Compound  Space group  Case  Theory  Remark  Result
InGa  Pm-3m, cubic  -  WC  doubtful  ⟨v_F⟩ 14.38 10⁵ m/s
GaAlN₂  Cm, monoclinic  (100)-plane biaxial strain: +2%  PBE0@PBE  -  calculated band gap E_g 4.6 eV